First-principles data

| formula | space group | system | method | result |
|---|---|---|---|---|
| NaLi₃B₂F₁₀ | C2/m, monoclinic | +1% biaxial strain in the (001) plane, other dimensions held | GW (G0W0 from HSE06) | calculated band gap 12.5 eV |
| C₆N₆O₃ | P6₃/m, hexagonal | at 1 GPa | r2SCAN+D3(BJ) | volume 12 Å³/atom |